First-principles data

crystal & case & method & remark & log10 of the W(110)/SiOCH uptake rate ratio at 150 °C & log10 of the W(110)/SiOCH uptake rate ratio at 250 °C & log10 of the W(110)/SiOCH uptake rate ratio at 350 °C \\
\hline
bare W(110) versus methylated amorphous SiO2 (a model of SiOCH), with 2.8 Si-CH3 and 1.4 OH per nm² & initial uptake of tetrakis(dimethylamido)hafnium after the inhibitor 3-hexyne (100 Pa; a full layer wherever it stays), precursor at 10 Pa & transition-state theory on r²SCAN+rVV10 (no better than guessing on published processes) & this method missed its lab check on sticking probabilities; first steps on ideal surfaces, not a film's selectivity; one patch of a glass that a learned potential made; the slab may have a lower form; this approach missed its lab check on selectivity; uptake on SiOCH may be too high; uptake on W(110) is rough & -22.1 & -19.9 & -18.4 \\